With HSE06+SOC, we obtain for monoclinic Ga₃PTe₃ in Cm, monoclinic a 300 K undoped thermopower along the axis of third-highest σ of -639 μV K⁻¹, a 600 K undoped thermopower along the axis of third-highest σ of -454 μV K⁻¹ and a 900 K undoped thermopower along the axis of third-highest σ of -380 μV K⁻¹.

With HSE06+SOC, we obtain for CB electrons in cubic Ba₂InNbO₆ in Fm3̄m, cubic a thermopower S with 1e+18 carriers/cm³ at 600 K of -810 μV K⁻¹, a thermopower S with 1e+19 carriers/cm³ at 600 K of -612 μV K⁻¹, a thermopower S with 1e+20 carriers/cm³ at 600 K of -414 μV K⁻¹ and a thermopower S with 1e+21 carriers/cm³ at 600 K of -218 μV K⁻¹.